First-principles data

With r2SCAN, we obtain for an O atom (neighbours Ga at 1.87 Å (which has 4 O), In at 2.13 Å (5 O), Zn at 2.15 Å (5 O), In at 2.55 Å (6 O); 3.91 Å from the defect) at interstitial H (charge -1; as H on metal; nearest metals Zn at 1.6 Å, Zn at 1.8 Å, Ga at 3.0 Å, Zn at 3.4 Å and Zn at 3.4 Å) in amorphous InGaZnO4 (cooled at 3 K/ps) (remark: such values missed their lab check; a learned potential made the glass; usually not the lowest form at this charge; includes a lasting rearrangement of the glass) a C_Q(¹⁷O) of -2.85 MHz and an EFG asymmetry parameter η of 0.51.